We ran optB88-vdW on As4SeS3Cl4 (Cm) (remark: doubtful: it includes the strain energy of another functional's geometry) and found that its energy of mixing from AsSCl and AsSeCl in the P21/m structure is 5.580 meV/atom.